Simulation summary

Formula, System, Functional, Remark, sum of the two in-plane components of the infrared intensity per cell [km/mol]
OH-terminated α-cristobalite SiO2(101) with 4.9 single Si-OH groups per nm², "band of the bend of OH bonded to Si (the highest in wavenumber of 3 such; one mode per cell) at the reacting site after the step Hf-O-H* + ZnEt2 → Hf-O-ZnEt* + C2H6 (earlier: HfCl4 binds at O-H and loses Cl as HCl, then H2O replaces the grafted group's Cl with OH, releasing HCl (three times)), in-plane cell area of 1.6 nm²", DFT-PBEsol, "not checked against measurements; another conformer than in r2SCAN+rVV10; the product may have lower forms; rough, from few k-points", 3.9